According to PBE, the (112̄0) facet of Al₂GaIn₂Sb₅ (R3m) (6.8 Å thick) has a γ_surf of 0.44 J m-2.

At the PBEsol level, magnesium at the indium position (site 2 of 5) in In₅As₂Sb₃ (R3m) (6.67% Mg doping) shows a cell length a of 4.471 angstrom, a unit-cell edge length c of 55.19 angstrom, an average bond length at the dopant site (4 nearest neighbors) of 2.702 angstrom and a per-atom volume change ΔV/V0 of -0.657 %.

According to r2SCAN, the (101̄1) facet of 3R-calcium disilicide (R3̄m) (6.5 Å thick) has a mean density of states in a window of roughly ±0.2 eV centred on EF of 0.406 states/eV per atom.

According to PET-OMAD-S (machine-learned potential), the (110) facet of thortveitite (scandium disilicate) (C2/m) (10.1 Å thick) has a γ_surf of 0.94 J m-2.

According to PET-OMat-S (machine-learned potential), magnesium at the aluminum position (site 3 of 3) in Al₃GaN₄ (Pm) (substitution level 1/12) has an energy of substitution of 2.44 eV.

At the PBEsol level, the (100) facet of t-hafnia (7.1 Å thick) shows an ionization potential of 5.89 eV.

At the PBE0@PBE level, a thin (100)-oriented layer of RbC₂N₃ (thickness ~9 Å, P replacing the outermost N atoms) shows an electron affinity of 1.53 eV.

According to RPBE, germanium at the antimony position in In₂PSb (P3m1) ((0001)-oriented, in-plane biaxial strain of +0.5%, 1 of 9 sites doped) has a mean density of states in a window of roughly ±0.4 eV centred on EF of 0.108 states/eV per atom.

According to LDA, the (101) facet of tetragonal thallium indium diselenide (I4/mcm) (7.8 Å thick) has an ionization potential of 5.05 eV.

At the PBE level, the (010) facet of Zn₂BeS₂Se (Imm2) (22.2 Å thick) (remark: doubtful: it includes the strain energy of another functional's geometry) shows a γ_surf of 0.55 J m-2.

At the PBE0@PBE level, strontium iodide (SrI₂) (Pnma) shows a computed band gap of 5.48 eV.

At the PBE+D3(BJ) level, the (112̄0) facet of Al₂NP (R3m) (6.9 Å thick) (remark: doubtful: it includes the strain energy of another functional's geometry) shows a γ_surf of 0.82 J m-2.